First-principles data

Zn4Cd3Se7 in R3, no. 146, neutral cadmium vacancy, pure-element reservoirs, 42-atom supercell
functional: MACE-MPA-0 (machine-learned potential)
ΔE_f: 1.80 eV

Al2WV3C2 in P3m1, no. 156
functional: HSE06
computed band gap E_g: 0.00 eV

PdAgTl2Cl6 in Fm-3m, Pb substituting for Tl, 1 in 8
functional: PBEsol+DMFT
maximum dynamically screened moment of a d shell in the paramagnetic state: 0.373 μB
largest unscreened (instantaneous) d-shell local moment: 1.070 μB

Ga3In3SeTe5 in Cm, no. 8, two-dimensional crystal, layer count 2
functional: r²SCAN+D3(BJ)
cleavage energy: 0.27 J m-2

Ti2W2AlC3 in P63mc, B substituting for C (site 1 of 3), 4.17% B
functional: PBEsol
density of states N(E) averaged over approximately E_F ± 0.4 eV: 0.269 states/eV per atom

Co5V(100) surface in Cmmm, no. 65, film thickness 8.7 Å
functional: MACE-MPA-0 (machine-learned potential)
surface formation energy: 2.82 J m-2

NiWSi(001) surface in Pnma, no. 62, film thickness 6.9 Å
functional: r²SCAN+rVV10
workfunction: 4.51 eV

TlHg2AgS4 in I-42m, no. 121, antimony at the mercury position, 1/8 substitution
functional: HSE06
remark: doubtful: it includes the strain energy of another functional's geometry
ΔE_sub: 1.59 eV

TiSiO4 in P63mc
functional: MACE-MPA-0 (machine-learned potential)
ΔH_f: -3.04 eV/atom

ordered In0.6Al0.4P0.8As0.2(100) surface in C2, no. 5, film thickness 18.2 Å
functional: HSE06
E_vac − E_VBM: 4.88 eV

RuCa6O8 in I4/mmm, no. 139, neutral hydrogen at an interstitial site, 30-atom supercell
functional: HSE06
remark: doubtful: the average over energy may be far from the value at the Fermi level itself, and can even change the other way
density of states N(E) averaged over approximately E_F ± 0.4 eV: 0.006 states/eV per atom

ordered RbAgSe0.5Te0.5 in P-6m2, no. 187, platinum at the silver position (next to 3 Te), 1/8 substitution
functional: TM
remark: doubtful: the moment doesn't fit the electron count, so bands are partly filled on this k-mesh
total spin magnetic moment of the cell: 0.555 μB
largest local magnetic moment (spin contribution): 0.183 μB

Rh5Sc2B2Ge in P4/mbm, no. 127, zirconium at the scandium position, 1/8 substitution
functional: optPBE-vdW
remark: doubtful: it includes the strain energy of another functional's geometry
ΔE_sub: 0.42 eV

Li3Hg2In3Se3S5 in P1
functional: HLE16
computed band gap E_g: 2.16 eV

Zn3Cu2Ni(110) surface in P4/mmm, no. 123, film thickness 7.5 Å
functional: PBEsol
remark: doubtful
density of states N(E) averaged over approximately E_F ± 0.2 eV: 0.480 states/eV per atom

Pb3O4 in Pbam, no. 55, vanadium at the lead position (site 1 of 2), 1/12 substitution
functional: PBEsol
remark: doubtful
total spin magnetic moment of the cell: 0.500 μB
largest local magnetic moment (spin contribution): 0.154 μB

hexagonal Ga2S3 in P61, no. 169, arsenic at the gallium position (site 1 of 2), 1/12 substitution
functional: PBEsol
ΔE_sub: 2.11 eV

RuB in P-6m2, (11-20) surface, 8.5 Å film
functional: r²SCAN
workfunction: 4.26 eV

Au2RhSc3(110) surface in P4/mmm, no. 123, film thickness 9.3 Å
functional: r²SCAN+SOC
computed band gap E_g: 0.00 eV

stishovite (SiO2), lead at the silicon position, 1/16 substitution
functional: SevenNet-l3i5 (machine-learned potential)
ΔE_sub: 8.67 eV

InPtSr in Pnma, no. 62
functional: HSE06
computed band gap E_g: 0.00 eV

In2MgSe4 in I-42m, no. 121, sulfur at the selenium position, doped with 3.12% sulfur
functional: PBEsol
computed widest DOS gap near the Fermi level E_F: 0.980 eV
computed ε(lowest unoccupied) − ε(highest occupied): 0.980 eV

In2Ni2Ca in C2/m, no. 12
functional: PET-OMat-S (machine-learned potential)
K_0: 65 GPa

BiTaO4 in P-1, Cd substituting for Bi (site 1 of 2), 1 in 4
functional: r²SCAN
total spin magnetic moment of the cell: 1 μB
largest local magnetic moment (spin contribution): 0.192 μB